Computed values

double perovskite In2MnNiO6 by HSEsol → magnetic moment per atom 0.50 μB per atom
orthorhombic GeNi5 in Cmmm, (010) slab, film 5.2 angstroms in thickness by HISS → magnetic moment per atom 0.63 μB per atom
monoclinic Al3Co3Cu in Cm by hybrid DFT (HSE06) → magnetic moment per atom 0.75 μB per atom
Hf4Fe in I4/m by LDA+SOC → magnetic moment per atom 0.04 μB per atom
triclinic CNiO5 in P1, atomically thin sheet, layer number N = 1 by rVV10 (remark: doubtful: the run may have ended in a false, metastable or unconverged electronic or spin state) → magnetic moment per atom 0.29 μB per atom
Sc3CoCu2 in Cmmm, (010) surface, 6.7 Å film by HSE12s → magnetic moment per atom 0.00 μB per atom
trigonal F6InVZn in P312, (11-20) slab, film 10.7 angstroms in thickness by DFT (r2SCAN) → magnetic moment per atom 0.22 μB per atom
tetragonal Fe4RhZr5 in P4/mmm, (101) slab, film 9.3 angstroms in thickness by hybrid DFT (HSE06) → magnetic moment per atom 0.47 μB per atom
CsInVCl6 in P312, (11-20) surface, 13.0 Å film by hybrid DFT (HSE06) (remark: not the ground state) → magnetic moment per atom 0.33 μB per atom
Fe2Zr3Si4, (010) film, about 8 Å thick (on the ordered crystal's own axes), with Co for the outermost Fe by DFT-PBEsol → magnetic moment per atom 0.08 μB per atom
hexagonal Ni2W in P6/mmm, (10-10) slab, film 3.5 angstroms in thickness by PBEsol+SOC → magnetic moment per atom 0.49 μB per atom
hexagonal B6CrHf2 in P6/mmm by DFT (r2SCAN) → magnetic moment per atom 0.24 μB per atom
orthorhombic CoCrO4 in Cmcm, (110) slab, film 8.9 angstroms in thickness by HSE12s → magnetic moment per atom 0.67 μB per atom
VMn2Co in Fm-3m, (110) surface, 4.0 Å film by MS-PBEl (remark: doubtful) → magnetic moment per atom 1.54 μB per atom
orthorhombic ordered CoNiGe0.5Si1.5 in Fmm2, (110) slab, film 11.0 angstroms in thickness by BEEF-vdW → magnetic moment per atom 0.05 μB per atom
trigonal GeMn2Rh3 in P-3m1, (11-20) slab, film 6.4 angstroms in thickness by DFT (r2SCAN) → magnetic moment per atom 1.60 μB per atom
MnS5F in P1, sheet, 1 layer by r²SCAN+rVV10 → magnetic moment per atom 0.54 μB per atom
Ti3VFe4 in P4/mmm by DFT-PBEsol → magnetic moment per atom 0.07 μB per atom
monoclinic Se8SnV2Zr in C2, atomically thin sheet, layer number N = 1 by rVV10 → magnetic moment per atom 0.17 μB per atom
tetragonal Cu2Ge2U in I4/mmm, (100) slab, film 7.9 angstroms in thickness by optB86b-vdW → magnetic moment per atom 0.32 μB per atom
Ni8Sb in I4/mmm by DFT (r2SCAN) → magnetic moment per atom 0.40 μB per atom
monoclinic Fe3Mn2Ni2 in C2/m, (100) slab, film 4.9 angstroms in thickness by SCAN+rVV10 (remark: not the ground state) → magnetic moment per atom 2.32 μB per atom
monoclinic Cs2O4Rb2Rh in Cm by SCAN → magnetic moment per atom 0.33 μB per atom
SrNiF4, (010) film, about 7 Å thick (on the ordered crystal's own axes), with H for the outermost F by DFT (r2SCAN) → magnetic moment per atom 0.33 μB per atom